r2SCAN gives the Au interstitial in ZB GaAs (defect charge of +1) an on-site spring constant k_min of gold in the most compliant direction of 1.6 eV/Å², a middle eigenvalue of the on-site force-constant matrix of Au of 8.8 eV/Å² and an on-site spring constant k_max of gold in the direction of greatest stiffness of 8.8 eV/Å².
HSE06 gives Au substituting for Zn in wurtzite ZnO (net charge +1, off-centre Au in the optimised geometry) an on-site spring constant k_min of gold in the most compliant direction of 6.8 eV/Å², a middle eigenvalue of the on-site force-constant matrix of Au of 10.3 eV/Å² and an on-site spring constant k_max of gold in the direction of greatest stiffness of 34.9 eV/Å².